{"formula": "K5H4F", "sg": "No. 71", "case": "(1 0 0) slab, t_film = 7.8 Å", "xc": "DFT-HSE06", "calculated band gap [eV]": 3.39}